Calculated properties

r²SCAN+rVV10 predicts that a freestanding rutile-type TiO2 (P42/mnm) nanosheet with (101) faces and a thickness of 6 cation layers (2×1 in-plane cell, uptake of 7 H2O per face per 50 Å²) (remark: not checked against measurements; some molecules are loosely bound and turn easily; sensitive to the arrangement of H) has an abs(E_vac(top face) − E_vac(bottom face)) of 0.12 eV and an ionisation energy change ΔIE from the bare film (bulk band-edge reference, two-face average) of -0.09 eV.

r2SCAN meta-GGA predicts that Cl at the Σ7 (321)[-111] symmetric tilt grain boundary in fcc Cu (substituting on the most open Cu site, one solute atom per 0.96 nm²) (remark: this method missed its lab check) has a ΔE_seg (bulk Cu substitutional reference, negative = exothermic segregation) of -0.93 eV.

DFT (PBEsol) gives the band of the antisymmetric Mo-Cl stretch of Cl bonded to Mo (the lower in wavenumber of 2 such; one mode per cell) at the reacting site before the step O-MoCl4* + H2O + H2O → O-MoCl3(OH)* + HCl + H2O (earlier: MoCl5 binds at O-H and loses Cl as HCl) on α-cristobalite SiO2(101) with 4.9 single silanols per nm² (1.6 nm² cell) (remark: not checked against measurements; less sure, as it couples to atoms that were held) an I_IR per cell (E ⊥ surface) of 3.8 km/mol.

r²SCAN+rVV10 gives the reaction HfCp2Me2 → C12H15Hf* + H* (by C-H scission; HfCp2Me2 = bis(cyclopentadienyl)dimethylhafnium) on pristine Ru(0001) (supercell area of 1.01 nm²) (remark: not checked against measurements) a reaction energy with the products still adsorbed, referenced to the separated reactants of -2.28 eV.

r2SCAN meta-GGA gives OsSi2 (C2/m, monoclinic) (r²SCAN geometry, b < c < a setting) (remark: it has a gap, or nearly one, in some functional, so may be no metal) a v_F (Fermi-surface average) of 2.59 ×10⁵ m/s.

RPBE predicts that interstitial C in Re2Al (I4/mmm) (remark: not checked against measurements) has a defect formation energy relative to the lowest-energy C site at the Re-rich limit where a native defect becomes spontaneous of 0.00 eV, a defect formation energy relative to the lowest-energy C site at the Al-rich limit where a native defect becomes spontaneous of 0.00 eV and an E_f − E_f,min for C sites at mid-range chemical potentials of 0.00 eV.

ωB97M-V/SMD//B3LYP-D4 gives the second transition state in the aqueous oxidation of the Ge-Ge bond of Ge(GeH3)(SiH3)(OH)-GeH3 (a cluster model of SiGe) by H2O2 (3 further explicit waters, etchant at 1 mol/L, multistep oxidation; at this point: Ge-O forms, Ge-Ge breaks, O-O breaks and H transfer) a Ge-Ge Wiberg bond order (bond to the leaving group) of 0.66, a q_IAO(central Ge) of 0.62 e and a charge of the departing Ge atom in the intrinsic atomic orbital basis of 0.13 e.

LAK + Boltzmann transport with a constant mean free path gives H2Na2Pd (I4/mmm, tetragonal) (at the r2SCAN equilibrium geometry) (remark: the same calculation in r2SCAN missed its lab check; so anisotropic that a polycrystal's value can lie far from the mean) a low-field Hall coefficient R_0 for H ∥ a at T = 295 K of -250 ×10⁻¹⁰ m³/C, a low-field ordinary Hall coefficient R_H at 295 K for B ∥ c of -8.19 ×10⁻¹⁰ m³/C and an orientationally averaged weak-field ordinary Hall coefficient at 295 K of -170 ×10⁻¹⁰ m³/C.